crystal  system  theory  remark  initial-state Zn 1s binding-energy shift (relative to its element's mean in the defect-free film) [eV]  initial-state Zn 1s binding-energy shift (relative to the same atom without the defect) [eV]
InGaZnO4 quenched into the amorphous state at 270 K ps⁻¹  Zn atom (bonded to 4 O; 2.78 Å from the defect) at interstitial H (charge +1; as a hydroxyl; nearest metals In at 2.7 Å, Zn at 2.8 Å, In at 2.8 Å, In at 3.1 Å and In at 3.1 Å)  r²SCAN  not checked against measurements; a learned potential made the glass; includes a lasting rearrangement of the glass; without the cell's charged background, about 0.2 eV higher per unit of positive charge; with the core hole its sign may differ  0.24  0.24